Simulation summary

Ni solute at the Σ11 (113)/[1-10] symmetrical tilt grain boundary of bcc Mo, one solute atom per 0.99 nm² / r²SCAN (remark: only its sign was checked against measurements) / Rice-Wang change in the work of separation per solute atom (negative if embrittling) (solute at its most stable site on either fracture surface) 0.06 eV / change in the work of separation per area (solute at its most stable site on either fracture surface) 0.01 J/m²
W in place of an interfacial Al atom in the NiAl(110)/Ru(0001) coincidence cell, one solute atom per 0.93 nm², matched at 8:15 surface cells, rotated by 30°, Ru strained by -0.2% and -2.2% / r²SCAN (remark: this method missed its lab check; an idealized interface, with no sites tried inside the Ru; the conductor would break within itself first) / Rice-Wang change in the work of separation per solute atom (negative if embrittling) (solute on the Ru fracture surface) 2.54 eV / change in the work of separation per area (solute on the Ru fracture surface) 0.44 J/m²
antimony impurity at the CSL Σ7 (21-30)[0001] symmetric tilt boundary in close-packed hexagonal ruthenium, one solute atom per 0.61 nm² / GGA-PBEsol (remark: only its sign in r2SCAN was checked against measurements; the host has moments that may be an artifact) / Rice-Wang change in the work of separation per solute atom (negative if embrittling) (solute at its most stable site on either fracture surface) -1.99 eV
Mo-for-Ni substitution at the Σ11 (113)[1-10] symmetric tilt grain boundary in cubic fluorite-type NiSi2, one solute atom per 0.72 nm² / GGA-PBEsol (remark: not checked against measurements; the cut leaves faces that lie above the crystal's plain ones) / Rice-Wang change in the work of separation per solute atom (negative if embrittling) (solute left where the cleavage finds it) 1.02 eV
N at the Σ5 (001) twist grain boundary in fcc Rh, one solute atom per 0.72 nm² / RPBE (remark: only its sign in r2SCAN was checked against measurements) / Rice-Wang change in the work of separation per solute atom (negative if embrittling) (solute left where the cleavage finds it) -0.79 eV
N impurity at the bcc-W Σ13(510)[001] STGB, one solute atom per 0.77 nm² / r²SCAN (remark: only its sign was checked against measurements) / Rice-Wang change in the work of separation per solute atom (negative if embrittling) (solute at its most stable site on either fracture surface) -1.29 eV / change in the work of separation per area (solute at its most stable site on either fracture surface) -0.27 J/m²
substitutional W_Ti at the coincidence-site interface of C54-structure TiSi2(001) with bcc-Ta(110), one solute atom per 1.18 nm², matched at 6:15 surface cells, rotated by 10.7°, Ta strained by 1.6% and 0.2%, with a the shortest axis and c the longest / RPBE (remark: the same calculation in r2SCAN missed its lab check; an idealized interface, with no sites tried inside the Ta; the conductor would break within itself first) / Rice-Wang change in the work of separation per solute atom (negative if embrittling) (solute on the TiSi2 fracture surface) 0.15 eV
Sn at the CSL interface of Ru(0001) with two graphene layers, one solute atom per 0.82 nm², matched at 13:16 surface cells, rotated by 13.9°, graphene strained by -1% and -1% / r2SCAN+rVV10 (remark: the same calculation in r2SCAN missed its lab check; an idealized interface, with no sites tried inside the graphene) / Rice-Wang change in the work of separation per solute atom (negative if embrittling) (solute on the Ru fracture surface) -0.97 eV / change in the work of separation per area (solute on the Ru fracture surface) -0.19 J/m²